Q: What does transition-state theory on rev-vdW-DF2//r2SCAN+rVV10 give for the reaction SiMe2(nOct)(NMe2) → SiMe2(nOct)* + NMe2* (SiMe2(nOct)(NMe2) = (dimethylamino)dimethyl(octyl)silane) on bare W(110) surface (lateral cell area 1.48 nm², under 10 Pa of gas) (remark: this method missed its lab check on sticking probabilities; a lower path may exist; crowded by its periodic images; with estimated vibrations)?
A: The log10 of the rate constant of the reaction from the adsorbed state in s⁻¹ (250 °C) is 5.7.